First-principles data

crystal & symmetry & system & theory & remark & result \\
\hline
monoclinic zirconia & P2₁/c & Hf_Zr-V_O pair, O site (4 × Zr, 2.15–2.27 Å), q = 0 & r2SCAN & such values missed their lab check & initial-state O 1s core-level shift ΔE_B with respect to the perfect crystal for the atom at 4.2 Å from the defect centre -0.01 eV \\
HfZrO4 & Pc & Mg on Hf's site next to Y on Hf's site, polar orthorhombic phase, Hf and Zr in alternate (001) planes, charge -1 & r2SCAN & such values missed their lab check & initial-state O 1s core-level binding energy shift relative to the pristine crystal for an atom 3.9 Å from the defect center (higher value of 2 inequivalent site types at that distance) -0.27 eV; initial-state O 1s core-level shift ΔE_B with respect to the perfect crystal for the atom at 4.1 Å from the defect centre -0.26 eV \\
monoclinic hafnium oxide & P2₁/c & Nb_Hf-Oᵢ pair, q = -1 & r2SCAN & such values missed their lab check & initial-state O 1s core-level shift ΔE_B with respect to the perfect crystal for the atom at 1.0 Å from the defect centre -0.55 eV; initial-state O 1s core-level shift ΔE_B with respect to the perfect crystal for the atom at 1.9 Å from the defect centre -0.07 eV; initial-state O 1s core-level shift ΔE_B with respect to the perfect crystal for the atom at 2.0 Å from the defect centre -0.05 eV; initial-state O 1s core-level shift ΔE_B with respect to the perfect crystal for the atom at 2.1 Å from the defect centre -0.22 eV; O 1s binding energy shift from the defect-free crystal in the initial-state approximation, for one atom 2.5 Å from the defect centre (lower value of 2 site types at this distance) 0.00 eV; initial-state O 1s core-level binding energy shift relative to the pristine crystal for an atom 2.5 Å from the defect center (higher value of 2 inequivalent site types at that distance) 0.30 eV \\